First-principles data

gallium monoarsenide (GaAs), cobalt substituting for gallium, charge -1, spin 3/2, about Td symmetry, nucleus: As with 4 Ga at 2.45 to 2.46 Å, 10.12 Å from the atom with the most spin, mean of 12 alike by r²SCAN on HSE06 geometries (remark: the isotropic part lacks core polarization; in a test radical the isotropic part was over 25% off the all-electron value) => isotropic part of the ⁷⁵As hyperfine interaction 2.32 MHz, ⁷⁵As anisotropic hyperfine constant b (A∥ = a + 2b) 0.26 MHz